Within harmonic transition-state theory on r2SCAN+rVV10//rev-vdW-DF2, H transfer from adsorbed CH3CH2OH to the surface, leaving adsorbed CH3CHOH, on Ir(111) already bearing 1.9 MeCp ligands per square nanometer (slab cell with a surface area of 1.61 nm²) (remark: the same calculation in rev-vdW-DF2 missed its lab check on clean surfaces' barriers; any barrier to entering the layer is left out) is found to have a log10 of the reaction probability per collision from the gas (300 °C, if the layer doesn't block it) of -1.7.
Within harmonic transition-state theory on rev-vdW-DF2, the reaction Rh(cod)(Cp)* → Rh(cyclo[CH2CH2CHCHCH2CHCHCH])(Cp)* + H* on Rh(111) precovered with 7.6 CO per nm² (1.57 nm² cell, cod: 1,5-cyclooctadiene) (remark: this method missed its lab check on clean surfaces' barriers; the barrier may be too high, as the path starts above the reactants' lowest state; any barrier to entering the layer is left out; may be too fast, as any rise to the separated fragments isn't counted) is found to have a log10 of the reaction probability per collision from the gas (300 °C, if the layer doesn't block it) of 0.0.
*HCOOH → *COOH + *H on CH3*-precovered Ru(0001), 5.9 CH3* nm⁻² (slab cell with a surface area of 1.02 nm²) was studied in harmonic transition-state theory on rev-vdW-DF2 (remark: this method missed its lab check on clean surfaces' barriers; any barrier to entering the layer is left out), where its log10 of the reaction probability per collision from the gas (300 °C, if the layer doesn't block it) equals -1.4.
MoF5(ads) → MoF4(ads) + F(ads) on Mo(110) at a Si precoverage of 10.7 nm⁻² (slab cell with a surface area of 1.12 nm²) was studied in harmonic transition-state theory on RPBE//rev-vdW-DF2 (remark: may be too fast, as any rise to the separated fragments isn't counted), where its log10 of the reaction probability per collision from the gas (300 °C) equals 0.0.